Computed values

## ordered Mg0.25Zn0.75Se (#215), Ir_{Mg} center, an ordered alloy
r2SCAN meta-GGA results
distance from the Ir atom to its nearest neighbour, Se (charge +3): 2.38 Å
displacement of the Ir atom from the lattice site (charge +3): 0.03 Å
distance from the Ir atom to its nearest neighbour, Se (charge +2): 2.41 Å
displacement of the Ir atom from the lattice site (charge +2): 0.10 Å
distance from the Ir atom to its nearest neighbour, Se (charge +1): 2.44 Å
displacement of the Ir atom from the lattice site (charge +1): 0.01 Å